Task: estimate the HSE06 ΔSCF on r2SCAN+rVV10 geometries result for a C atom (bonded to H and 2 C; one of 3 alike) of intact adsorbed pyridine on OH-terminated amorphous HfO2 (6.7 OH nm⁻²) (coverage 0.84 × 10¹⁴ cm⁻²) (remark: not checked against measurements; one small patch, and a learned potential made the glass).
Answer: C 1s XPS binding-energy shift relative to C bonded to H and 2 C in pyridine vapour, averaged over 3 such atoms -0.81 eV

Task: estimate the HSE06 ΔSCF on r2SCAN+rVV10 geometries result for a C atom (in C12H14Hf; bonded to H, 2 C and Hf; one of 8 alike) of the adsorbed product of the step O-H* + O-Hf(MeCp)2(OMe)* → (O)2Hf(MeCp)2* + MeOH (earlier: Hf(MeCp)2Me(OMe) binds at O-H and loses Me as CH4) on OH-terminated amorphous SiO2 (4.1 OH nm⁻²) (coverage 0.69 × 10¹⁴ cm⁻²) (remark: not checked against measurements; one small patch, and a learned potential made the glass; the surface is metastable, as it has a lower form; the product may have lower forms).
Answer: core-level C 1s binding-energy shift (relative to C bonded to H, 2 C and Hf in gaseous Hf(MeCp)2Me(OMe), a mean over 4 such atoms) 0.42 eV